{"compound": "TaSe2H", "space_group": "R3m", "method": "rVV10", "average electron effective mass [m₀]": 0.59}